Zr4ZnSnC2 (space group P-6m2) / r2SCAN / DOS near E_F (about ±0.2 eV) 0.519 states/eV per atom
La2Al2O2Se3S (space group Pmc21) / r²SCAN+D3(BJ) / m_e* 0.75 m_0